Within DFT (r2SCAN), Sc3Ni8Au [R3m] is found to have a calculated bandgap of 0.00 eV.

InSbTe3 [Cmc2_1] was studied in r2SCAN+rVV10, where its volume per atom equals 35.2 Å³ per atom.

Within DFT (r2SCAN), orthorhombic LaBO3 is found to have a lattice contribution to the thermal conductivity along a at 300 K (Boltzmann transport, r2SCAN functional) of 4.04 W/(m·K), a component of the lattice thermal conductivity tensor along b at 300 K (DFT-r2SCAN, BTE) of 4.09 W/(m·K), a κph ∥ c (300 K, BTE, r2SCAN) of 4.15 W/(m·K), a phonon mean free path at 50% cumulative lattice thermal conductivity at 300 K (BTE, r2SCAN) of 16.8 nm, a mean κ_lat at 300 K with no phonon–isotope scattering (r2SCAN phonon BTE) of 4.49 W/(m·K) and a four-phonon scattering fraction for heat-carrying modes at 300 K from the Boltzmann transport equation with r2SCAN of 6.5 %.

Within DFT (r2SCAN), Cd3Te2S [P3m1] is found to have a bulk modulus of 45 GPa.

Ca4GaSi3 [Pmm2] was studied in DFT (r2SCAN), where its shear modulus of elasticity equals 41 GPa and its Young's modulus E equals 98 GPa.

Within r2SCAN+rVV10, HfH2Te [R3m] is found to have a shear modulus of elasticity of 66 GPa and a Young's modulus E of 162 GPa.

Within linear response in r2SCAN, Zr4Rh7Si6 [Im-3m] is found to have an electron-phonon coupling constant λ of 0.39.

Within r2SCAN, Reuss's bound at 300 K, CsCl-type YAl is found to have a bulk modulus (Reuss bound) at 300 K calculated with r²SCAN of 62.6 GPa.